First-principles data

When near-interface Ti_Si in SiO2/4H-SiC (polar faces) (1.3 Å from the SiO2/4H-SiC(000-1) interface (C face, interface 2), on the SiC side, site bonded to 4 C) is calculated with HSE06 (remark: one site in one model; shallow levels aren't counted; includes a wider rearrangement of the stack; its depth differs with its charge), the lowest-formation-energy charge state with the Fermi level at the valence band edge of 4H-SiC is 1 e and the stable charge q for a Fermi energy at the 4H-SiC conduction-band edge is -2 e.
We ran r2SCAN+rVV10 on the band of the O-H stretch of weakly hydrogen-bonded OH bonded to Si (the lower in wavenumber of 2 such; one mode per cell) at the reacting site before the step O-H* + Ir(EtCp)(cod) → O-Ir(cod)* + EtCpH (cod = 1,5-cyclooctadiene) on α-cristobalite SiO2(101) with 4.9 single silanols per nm² (1.6 nm² cell) (remark: such values missed their lab check in r2SCAN+rVV10; rough for a hydrogen-bonded group) and found that its band position with Morse anharmonic correction is 3500 1/cm.